Relaxed structures from a DFT study of these cases:
- the reaction Sn* + pyridine(g) → Sn(py)* (py = pyridine) at a top Sn atom (originally bonded to 5 O and 1 F) on fluorinated rutile SnO2(110), with 9.3 F per nm²
- the reaction Sn(py)* + 4 F* → Sn vacancy + SnF4(py)(g) (py = pyridine) at a top Sn atom (originally bonded to 5 O and 1 F) on fluorinated rutile SnO2(110), with 9.3 F per nm²
- the reaction Sn* + 4 F* → Sn vacancy + SnF4(g) at a top Sn atom (originally bonded to 5 O and 1 F) on fluorinated rutile SnO2(110), with 9.3 F per nm²
- the reaction Sn* + 4 F* + pyridine(g) → Sn vacancy + SnF4(py)(g) (py = pyridine) at a top Sn atom (originally bonded to 5 O and 1 F) on fluorinated rutile SnO2(110), with 9.3 F per nm²
- a top Sn atom (originally bonded to 5 O and 1 F) carrying 1 py (py = pyridine) on fluorinated rutile SnO2(110), with 9.3 F per nm²

They can include metastable forms and reference structures, such as a clean host or a free molecule. Learned potentials proposed many of the starting structures, and made any amorphous part.

A slab (C5F24H5NO84Sn48), relaxed in r2SCAN+rVV10 with the first 78 atoms held:
167
Lattice="11.7086 0 0 4.0184 10.9974 0 0 0 35" pbc="T T F"
F 2.622 1.834 6.001
F 5.241 3.667 6.001
F 7.865 5.499 6.001
F 10.487 7.33 6.001
F 13.108 9.16 6
F 4.019 10.996 6
F 7.162 0.92 6.77
F 9.783 2.751 6.77
F 12.404 4.586 6.769
F 3.317 6.419 6.77
F 5.939 8.251 6.77
F 8.559 10.085 6.769
Sn 11.705 0.003 7.896
Sn 2.618 1.837 7.897
Sn 5.239 3.67 7.898
Sn 7.86 5.502 7.898
Sn 10.481 7.336 7.897
Sn 13.102 9.168 7.897
O 9.626 0.187 8.003
O 4.697 1.655 8.011
O 12.247 2.02 8.004
O 7.318 3.487 8.01
O 3.159 3.853 8.006
O 9.939 5.321 8.011
O 5.781 5.686 8.006
O 12.56 7.154 8.012
O 8.402 7.519 8.005
O 3.473 8.987 8.01
O 11.023 9.352 8.005
O 6.094 10.82 8.011
Sn 5.851 0.004 8.1
Sn 8.472 1.837 8.101
Sn 11.093 3.67 8.098
Sn 13.714 5.503 8.1
Sn 4.627 7.336 8.1
Sn 7.248 9.169 8.099
O 7.161 0.921 9.353
O 9.782 2.755 9.352
O 12.402 4.587 9.352
O 3.316 6.42 9.352
O 5.937 8.254 9.352
O 8.558 10.087 9.352
O 11.704 0.006 9.982
O 2.617 1.838 9.983
O 5.239 3.671 9.983
O 7.86 5.503 9.983
O 10.481 7.336 9.983
O 13.102 9.17 9.983
Sn 1.308 0.92 11.277
Sn 3.929 2.753 11.277
Sn 6.55 4.586 11.278
Sn 9.171 6.419 11.278
Sn 11.792 8.252 11.277
Sn 14.413 10.085 11.277
O 9.217 0.772 11.363
Sn 7.162 0.921 11.416
O 5.106 1.071 11.364
O 11.839 2.604 11.364
Sn 9.783 2.753 11.415
O 7.727 2.903 11.363
O 2.751 4.437 11.364
Sn 12.404 4.586 11.414
O 10.348 4.736 11.364
O 5.373 6.27 11.362
Sn 3.317 6.42 11.415
O 12.969 6.569 11.362
O 7.994 8.103 11.363
Sn 5.938 8.252 11.415
O 3.882 8.402 11.363
O 10.614 9.936 11.362
Sn 8.559 10.085 11.415
O 6.503 10.235 11.362
O 11.706 0.004 12.594
O 2.618 1.837 12.595
O 5.239 3.671 12.595
O 7.86 5.504 12.595
O 10.482 7.336 12.595
O 13.102 9.169 12.594
O 7.178 0.907 13.475
O 9.786 2.76 13.453
O 12.397 4.606 13.454
O 3.305 6.43 13.457
O 5.933 8.254 13.456
O 8.566 10.107 13.464
O 7.282 3.522 14.496
Sn 11.691 0.023 14.631
Sn 2.638 1.819 14.629
O 12.317 1.983 14.63
Sn 5.243 3.665 14.62
Sn 10.477 7.325 14.62
O 8.434 7.501 14.624
Sn 13.102 9.167 14.621
O 9.633 0.137 14.654
O 4.684 1.683 14.698
O 3.189 3.812 14.702
Sn 7.836 5.513 14.652
O 5.777 5.649 14.668
O 12.532 7.185 14.708
O 3.449 9.024 14.703
O 11.046 9.314 14.703
O 6.067 10.843 14.7
Sn 5.874 0.012 14.797
Sn 8.477 1.856 14.804
Sn 11.113 3.647 14.76
O 9.893 5.332 14.769
Sn 2.012 5.499 14.776
Sn 4.624 7.342 14.776
Sn 7.253 9.173 14.762
O 10.045 2.451 16.029
O 7.155 0.964 16.142
O 12.406 4.578 16.06
O 3.319 6.417 16.073
O 5.936 8.268 16.071
O 8.56 10.092 16.086
O 11.693 0.014 16.699
O 2.631 1.823 16.705
O 5.285 3.623 16.698
F 8.202 3.654 16.728
O 7.625 5.899 16.696
O 10.448 7.386 16.681
O 13.084 9.202 16.695
Sn 3.918 2.777 17.947
Sn 6.617 4.522 17.927
Sn 9.134 6.459 17.902
Sn 11.792 8.245 17.91
Sn 14.411 10.091 17.936
Sn 1.281 0.949 17.951
O 2.738 4.406 18.04
O 10.287 4.791 17.986
O 12.934 6.602 18.017
O 3.842 8.428 18.046
O 9.192 0.735 18.132
O 11.837 2.588 18.076
Sn 9.689 2.784 18.08
Sn 12.368 4.587 18.141
O 5.379 6.195 18.111
Sn 5.925 8.214 18.147
O 10.609 9.895 18.126
O 6.433 10.274 18.068
O 5.067 1.107 18.15
Sn 3.315 6.403 18.162
O 8.013 8.123 18.162
Sn 8.492 10.113 18.157
Sn 7.126 0.885 18.295
O 7.522 2.813 18.725
F 11.674 0.009 19.287
F 2.603 1.852 19.287
F 5.121 3.738 19.288
F 7.907 5.476 19.264
F 10.482 7.338 19.263
F 13.091 9.165 19.277
F 9.894 2.786 19.996
F 12.348 4.674 20.045
F 3.226 6.451 20.065
F 5.894 8.273 20.055
F 8.532 10.179 20.079
H 10.788 9.545 20.436
N 7.232 0.563 20.522
H 7.681 2.556 20.821
C 11.083 10.35 21.085
C 7.547 1.608 21.314
C 11.245 10.139 22.439
C 7.714 1.463 22.677
H 11.103 9.142 22.833
C 7.561 0.212 23.253
H 7.974 2.333 23.264
H 7.697 0.074 24.318

A slab (C5F24H5NO84Sn48), relaxed in r2SCAN+rVV10 with the first 78 atoms held:
167
Lattice="11.7086 0 0 4.0184 10.9974 0 0 0 35" pbc="T T F"
F 2.622 1.834 6.001
F 5.241 3.667 6.001
F 7.865 5.499 6.001
F 10.487 7.33 6.001
F 13.108 9.16 6
F 4.019 10.996 6
F 7.162 0.92 6.77
F 9.783 2.751 6.77
F 12.404 4.586 6.769
F 3.317 6.419 6.77
F 5.939 8.251 6.77
F 8.559 10.085 6.769
Sn 11.705 0.003 7.896
Sn 2.618 1.837 7.897
Sn 5.239 3.67 7.898
Sn 7.86 5.502 7.898
Sn 10.481 7.336 7.897
Sn 13.102 9.168 7.897
O 9.626 0.187 8.003
O 4.697 1.655 8.011
O 12.247 2.02 8.004
O 7.318 3.487 8.01
O 3.159 3.853 8.006
O 9.939 5.321 8.011
O 5.781 5.686 8.006
O 12.56 7.154 8.012
O 8.402 7.519 8.005
O 3.473 8.987 8.01
O 11.023 9.352 8.005
O 6.094 10.82 8.011
Sn 5.851 0.004 8.1
Sn 8.472 1.837 8.101
Sn 11.093 3.67 8.098
Sn 13.714 5.503 8.1
Sn 4.627 7.336 8.1
Sn 7.248 9.169 8.099
O 7.161 0.921 9.353
O 9.782 2.755 9.352
O 12.402 4.587 9.352
O 3.316 6.42 9.352
O 5.937 8.254 9.352
O 8.558 10.087 9.352
O 11.704 0.006 9.982
O 2.617 1.838 9.983
O 5.239 3.671 9.983
O 7.86 5.503 9.983
O 10.481 7.336 9.983
O 13.102 9.17 9.983
Sn 1.308 0.92 11.277
Sn 3.929 2.753 11.277
Sn 6.55 4.586 11.278
Sn 9.171 6.419 11.278
Sn 11.792 8.252 11.277
Sn 14.413 10.085 11.277
O 9.217 0.772 11.363
Sn 7.162 0.921 11.416
O 5.106 1.071 11.364
O 11.839 2.604 11.364
Sn 9.783 2.753 11.415
O 7.727 2.903 11.363
O 2.751 4.437 11.364
Sn 12.404 4.586 11.414
O 10.348 4.736 11.364
O 5.373 6.27 11.362
Sn 3.317 6.42 11.415
O 12.969 6.569 11.362
O 7.994 8.103 11.363
Sn 5.938 8.252 11.415
O 3.882 8.402 11.363
O 10.614 9.936 11.362
Sn 8.559 10.085 11.415
O 6.503 10.235 11.362
O 11.706 0.004 12.594
O 2.618 1.837 12.595
O 5.239 3.671 12.595
O 7.86 5.504 12.595
O 10.482 7.336 12.595
O 13.102 9.169 12.594
O 7.16 0.918 13.453
O 9.793 2.731 13.478
O 12.383 4.585 13.462
O 3.316 6.421 13.456
O 5.931 8.263 13.456
O 8.545 10.097 13.455
O 7.299 3.532 14.478
Sn 11.71 0.006 14.624
Sn 2.632 1.833 14.622
Sn 5.243 3.696 14.647
O 3.169 3.812 14.639
Sn 7.864 5.495 14.622
Sn 10.493 7.31 14.628
Sn 13.09 9.187 14.628
O 11.034 9.273 14.625
O 9.67 0.162 14.667
O 12.28 1.985 14.703
O 9.918 5.343 14.702
O 5.818 5.676 14.668
O 12.548 7.188 14.698
O 8.431 7.477 14.702
O 3.446 9.023 14.706
O 6.078 10.852 14.695
O 4.707 1.7 14.769
Sn 8.449 1.838 14.812
Sn 11.082 3.65 14.804
Sn 13.707 5.497 14.766
Sn 4.622 7.339 14.776
Sn 7.249 9.159 14.772
Sn 9.889 10.975 14.753
O 7.34 0.563 16.04
O 9.738 2.771 16.139
O 12.394 4.601 16.084
O 3.306 6.425 16.069
O 5.941 8.252 16.074
O 8.572 10.083 16.06
O 11.7 0.03 16.696
O 2.609 1.838 16.684
F 6.911 2.725 16.713
O 4.975 4.009 16.694
O 7.888 5.438 16.7
O 10.477 7.348 16.706
O 13.093 9.176 16.696
Sn 1.309 0.931 17.949
Sn 3.898 2.809 17.878
Sn 6.597 4.493 17.945
Sn 9.158 6.43 17.946
Sn 14.419 10.083 17.91
O 5.099 1.149 18.048
O 11.895 2.6 18.035
O 8.028 8.099 18.036
Sn 11.781 8.278 17.951
O 3.873 8.44 18.039
O 6.487 10.282 18.041
O 9.234 0.758 18.121
Sn 7.175 1.035 18.102
O 2.729 4.427 18.131
O 10.325 4.787 18.127
O 5.442 6.23 18.106
Sn 3.353 6.412 18.145
O 12.954 6.64 18.067
O 10.648 9.949 18.15
Sn 8.569 10.104 18.119
Sn 12.398 4.637 18.176
Sn 5.952 8.24 18.162
Sn 9.831 2.776 18.283
O 7.85 3.025 18.768
F 11.691 0.005 19.276
F 2.658 1.84 19.267
F 5.218 3.625 19.266
F 7.838 5.631 19.283
F 10.471 7.363 19.288
F 13.125 9.19 19.285
F 8.525 10.129 20.037
F 12.361 4.627 20.084
F 3.322 6.467 20.051
F 5.948 8.341 20.066
F 10.173 2.524 20.162
N 7.102 0.873 20.341
H 5.109 1.418 20.441
H 9.106 0.373 20.455
C 8.217 0.569 21.028
C 5.985 1.184 21.02
C 8.243 0.544 22.407
C 5.945 1.186 22.4
H 9.167 0.294 22.909
H 5.018 1.441 22.896
C 7.089 0.855 23.109
H 7.082 0.847 24.192

A slab (C5F24H5NO84Sn48), relaxed in r2SCAN+rVV10 with the first 78 atoms held:
167
Lattice="11.7086 0 0 4.0184 10.9974 0 0 0 35" pbc="T T F"
F 2.622 1.834 6.001
F 5.241 3.667 6.001
F 7.865 5.499 6.001
F 10.487 7.33 6.001
F 13.108 9.16 6
F 4.019 10.996 6
F 7.162 0.92 6.77
F 9.783 2.751 6.77
F 12.404 4.586 6.769
F 3.317 6.419 6.77
F 5.939 8.251 6.77
F 8.559 10.085 6.769
Sn 11.705 0.003 7.896
Sn 2.618 1.837 7.897
Sn 5.239 3.67 7.898
Sn 7.86 5.502 7.898
Sn 10.481 7.336 7.897
Sn 13.102 9.168 7.897
O 9.626 0.187 8.003
O 4.697 1.655 8.011
O 12.247 2.02 8.004
O 7.318 3.487 8.01
O 3.159 3.853 8.006
O 9.939 5.321 8.011
O 5.781 5.686 8.006
O 12.56 7.154 8.012
O 8.402 7.519 8.005
O 3.473 8.987 8.01
O 11.023 9.352 8.005
O 6.094 10.82 8.011
Sn 5.851 0.004 8.1
Sn 8.472 1.837 8.101
Sn 11.093 3.67 8.098
Sn 13.714 5.503 8.1
Sn 4.627 7.336 8.1
Sn 7.248 9.169 8.099
O 7.161 0.921 9.353
O 9.782 2.755 9.352
O 12.402 4.587 9.352
O 3.316 6.42 9.352
O 5.937 8.254 9.352
O 8.558 10.087 9.352
O 11.704 0.006 9.982
O 2.617 1.838 9.983
O 5.239 3.671 9.983
O 7.86 5.503 9.983
O 10.481 7.336 9.983
O 13.102 9.17 9.983
Sn 1.308 0.92 11.277
Sn 3.929 2.753 11.277
Sn 6.55 4.586 11.278
Sn 9.171 6.419 11.278
Sn 11.792 8.252 11.277
Sn 14.413 10.085 11.277
O 9.217 0.772 11.363
Sn 7.162 0.921 11.416
O 5.106 1.071 11.364
O 11.839 2.604 11.364
Sn 9.783 2.753 11.415
O 7.727 2.903 11.363
O 2.751 4.437 11.364
Sn 12.404 4.586 11.414
O 10.348 4.736 11.364
O 5.373 6.27 11.362
Sn 3.317 6.42 11.415
O 12.969 6.569 11.362
O 7.994 8.103 11.363
Sn 5.938 8.252 11.415
O 3.882 8.402 11.363
O 10.614 9.936 11.362
Sn 8.559 10.085 11.415
O 6.503 10.235 11.362
O 11.706 0.004 12.594
O 2.618 1.837 12.595
O 5.239 3.671 12.595
O 7.86 5.504 12.595
O 10.482 7.336 12.595
O 13.102 9.169 12.594
O 7.183 0.905 13.475
O 9.79 2.757 13.454
O 12.401 4.602 13.454
O 3.308 6.427 13.457
O 5.935 8.253 13.456
O 8.564 10.104 13.463
O 7.282 3.521 14.473
Sn 11.691 0.023 14.629
Sn 2.64 1.814 14.626
O 12.321 1.98 14.626
Sn 5.246 3.665 14.62
Sn 10.479 7.321 14.625
O 8.435 7.496 14.634
Sn 13.099 9.164 14.622
O 9.631 0.135 14.665
O 4.686 1.681 14.697
O 3.191 3.809 14.708
Sn 7.838 5.507 14.652
O 5.779 5.648 14.673
O 12.533 7.181 14.699
O 3.448 9.023 14.707
O 11.044 9.311 14.7
O 6.068 10.839 14.698
Sn 5.874 0.008 14.789
Sn 8.481 1.862 14.81
Sn 11.117 3.644 14.761
O 9.896 5.328 14.768
Sn 2.013 5.498 14.776
Sn 4.625 7.34 14.776
Sn 7.254 9.17 14.766
O 10.062 2.443 16.031
O 7.149 0.965 16.135
O 12.405 4.581 16.061
O 3.319 6.416 16.073
O 5.937 8.263 16.073
O 8.562 10.094 16.086
O 11.703 0.008 16.696
O 2.632 1.813 16.702
O 5.296 3.616 16.699
F 8.178 3.586 16.705
O 7.645 5.859 16.7
O 10.457 7.381 16.69
O 13.072 9.184 16.696
Sn 3.914 2.778 17.928
Sn 6.624 4.514 17.946
Sn 9.139 6.452 17.907
Sn 11.783 8.247 17.943
Sn 14.411 10.077 17.908
Sn 1.285 0.94 17.955
O 2.737 4.405 18.03
O 10.283 4.775 17.991
O 12.931 6.602 18.03
O 3.846 8.421 18.04
O 9.187 0.725 18.119
O 11.847 2.581 18.072
Sn 9.691 2.779 18.088
Sn 12.368 4.583 18.141
O 5.383 6.187 18.108
O 8.011 8.115 18.138
Sn 5.928 8.208 18.148
O 10.617 9.904 18.136
O 6.442 10.271 18.079
O 5.063 1.104 18.17
Sn 3.315 6.398 18.161
Sn 8.509 10.096 18.16
Sn 7.127 0.907 18.266
O 7.536 2.836 18.758
F 2.616 1.849 19.29
F 5.103 3.724 19.289
F 7.908 5.5 19.272
F 10.474 7.321 19.269
F 13.103 9.168 19.281
F 15.674 10.996 19.282
F 9.927 2.701 19.998
F 12.357 4.649 20.045
F 3.237 6.441 20.065
F 5.889 8.273 20.055
F 8.546 10.117 20.083
H 9.199 0.284 20.531
N 7.182 0.738 20.486
H 5.194 1.293 20.633
C 8.33 0.485 21.135
C 6.09 1.079 21.192
C 8.412 0.52 22.512
C 6.105 1.136 22.571
H 9.359 0.306 22.988
H 5.199 1.407 23.095
C 7.281 0.843 23.245
H 7.319 0.878 24.327

A slab (C5F24H5NO84Sn48), relaxed in r2SCAN+rVV10 with the first 78 atoms held:
167
Lattice="11.7086 0 0 4.0184 10.9974 0 0 0 35" pbc="T T F"
F 2.622 1.834 6.001
F 5.241 3.667 6.001
F 7.865 5.499 6.001
F 10.487 7.33 6.001
F 13.108 9.16 6
F 4.019 10.996 6
F 7.162 0.92 6.77
F 9.783 2.751 6.77
F 12.404 4.586 6.769
F 3.317 6.419 6.77
F 5.939 8.251 6.77
F 8.559 10.085 6.769
Sn 11.705 0.003 7.896
Sn 2.618 1.837 7.897
Sn 5.239 3.67 7.898
Sn 7.86 5.502 7.898
Sn 10.481 7.336 7.897
Sn 13.102 9.168 7.897
O 9.626 0.187 8.003
O 4.697 1.655 8.011
O 12.247 2.02 8.004
O 7.318 3.487 8.01
O 3.159 3.853 8.006
O 9.939 5.321 8.011
O 5.781 5.686 8.006
O 12.56 7.154 8.012
O 8.402 7.519 8.005
O 3.473 8.987 8.01
O 11.023 9.352 8.005
O 6.094 10.82 8.011
Sn 5.851 0.004 8.1
Sn 8.472 1.837 8.101
Sn 11.093 3.67 8.098
Sn 13.714 5.503 8.1
Sn 4.627 7.336 8.1
Sn 7.248 9.169 8.099
O 7.161 0.921 9.353
O 9.782 2.755 9.352
O 12.402 4.587 9.352
O 3.316 6.42 9.352
O 5.937 8.254 9.352
O 8.558 10.087 9.352
O 11.704 0.006 9.982
O 2.617 1.838 9.983
O 5.239 3.671 9.983
O 7.86 5.503 9.983
O 10.481 7.336 9.983
O 13.102 9.17 9.983
Sn 1.308 0.92 11.277
Sn 3.929 2.753 11.277
Sn 6.55 4.586 11.278
Sn 9.171 6.419 11.278
Sn 11.792 8.252 11.277
Sn 14.413 10.085 11.277
O 9.217 0.772 11.363
Sn 7.162 0.921 11.416
O 5.106 1.071 11.364
O 11.839 2.604 11.364
Sn 9.783 2.753 11.415
O 7.727 2.903 11.363
O 2.751 4.437 11.364
Sn 12.404 4.586 11.414
O 10.348 4.736 11.364
O 5.373 6.27 11.362
Sn 3.317 6.42 11.415
O 12.969 6.569 11.362
O 7.994 8.103 11.363
Sn 5.938 8.252 11.415
O 3.882 8.402 11.363
O 10.614 9.936 11.362
Sn 8.559 10.085 11.415
O 6.503 10.235 11.362
O 11.706 0.004 12.594
O 2.618 1.837 12.595
O 5.239 3.671 12.595
O 7.86 5.504 12.595
O 10.482 7.336 12.595
O 13.102 9.169 12.594
O 7.178 0.908 13.475
O 9.785 2.76 13.453
O 12.397 4.606 13.454
O 3.305 6.43 13.457
O 5.933 8.254 13.456
O 8.566 10.107 13.464
O 7.282 3.523 14.497
Sn 11.69 0.024 14.631
Sn 2.638 1.819 14.629
O 12.317 1.983 14.63
Sn 5.243 3.665 14.62
Sn 10.477 7.324 14.62
O 8.434 7.5 14.627
Sn 13.101 9.168 14.621
O 9.632 0.138 14.655
O 4.684 1.683 14.698
O 3.189 3.812 14.702
Sn 7.835 5.513 14.652
O 5.776 5.649 14.668
O 12.532 7.185 14.708
O 3.448 9.025 14.703
O 11.046 9.314 14.703
O 6.066 10.843 14.7
Sn 5.874 0.012 14.797
Sn 8.477 1.856 14.806
Sn 11.113 3.647 14.759
O 9.892 5.332 14.768
Sn 2.012 5.5 14.776
Sn 4.624 7.342 14.776
Sn 7.252 9.173 14.762
O 10.047 2.451 16.027
O 7.154 0.964 16.143
O 12.405 4.579 16.06
O 3.319 6.417 16.074
O 5.936 8.266 16.072
O 8.558 10.093 16.085
O 11.692 0.014 16.699
O 2.63 1.822 16.705
O 5.284 3.622 16.699
F 8.196 3.637 16.733
O 7.628 5.888 16.697
O 10.448 7.385 16.681
O 13.083 9.203 16.695
Sn 3.916 2.776 17.947
Sn 6.615 4.519 17.933
Sn 9.133 6.458 17.901
Sn 11.791 8.246 17.909
Sn 14.409 10.092 17.936
Sn 1.28 0.948 17.951
O 2.736 4.406 18.039
O 10.286 4.79 17.983
O 12.933 6.603 18.018
O 3.841 8.428 18.047
O 9.19 0.737 18.132
O 11.837 2.588 18.074
Sn 9.69 2.784 18.078
Sn 12.366 4.587 18.14
O 5.379 6.194 18.111
Sn 5.923 8.213 18.148
O 10.607 9.895 18.123
O 6.432 10.273 18.069
O 5.065 1.106 18.152
Sn 3.315 6.402 18.162
O 8.012 8.122 18.158
Sn 8.491 10.113 18.155
Sn 7.124 0.885 18.298
O 7.517 2.813 18.738
F 11.671 0.012 19.287
F 2.602 1.852 19.288
F 5.114 3.74 19.289
F 7.906 5.478 19.265
F 10.481 7.338 19.262
F 13.091 9.165 19.276
F 9.903 2.791 19.993
F 12.345 4.675 20.044
F 3.225 6.451 20.065
F 5.895 8.271 20.055
F 8.532 10.175 20.078
H 10.764 9.535 20.427
N 7.249 0.542 20.522
H 7.741 2.524 20.831
C 11.096 10.325 21.076
C 7.607 1.571 21.315
C 11.299 10.094 22.421
C 7.817 1.407 22.671
H 11.156 9.095 22.807
C 7.664 0.151 23.235
H 8.111 2.265 23.259
H 11.856 10.993 24.293
